Calculated properties

Compound & Method & PBEsol-1/2 lowest direct band gap minus fundamental band gap [eV] \\
\hline
cubic mercury difluoride & PBEsol-1/2 & 0.00 \\